an O vacancy in the interfacial region of orthorhombic HfO₂(100) on amorphous Al₂O₃ (4.2 Å into the amorphous Al2O3 from interface 1, at a site bonded to 3 Al) was studied in HSE06 hybrid DFT (remark: one site in one model; a metastable level; not converged with the cell's size; a lower structure may be missing; this method missed its lab check; includes rebonding), where its Franck–Condon level for the +2 → +1 charge change, measured up from the VBM of orthorhombic HfO₂ equals 5.81 eV, its E(q = +1, geometry of q = +2) − E(q = +1, relaxed geometry) equals 1.88 eV, its Franck–Condon level for the +1 → +2 charge change, measured up from the VBM of orthorhombic HfO₂ equals 1.37 eV, its E(q = +2, geometry of q = +1) − E(q = +2, relaxed geometry) equals 2.56 eV and its ΔQ between the relaxed geometries of charge states +2 and +1 equals 11.5 amu^½ Å.
O interstitial near the o-HfO₂(100)/a-SiO₂ interface (5.6 Å into the orthorhombic HfO2 from interface 2, bonded to 3 Hf + 1 O at charge 0, bonded to 3 Hf at charge -2) was studied in HSE06 hybrid DFT (remark: one site in one model; a metastable level; this method missed its lab check; includes rebonding), where its Franck–Condon level for the -1 → 0 charge change, measured up from the VBM of orthorhombic HfO₂ equals 0.21 eV, its E(q = 0, geometry of q = -1) − E(q = 0, relaxed geometry) equals 2.69 eV and its ΔQ between the relaxed geometries of charge states 0 and -1 equals 4.5 amu^½ Å.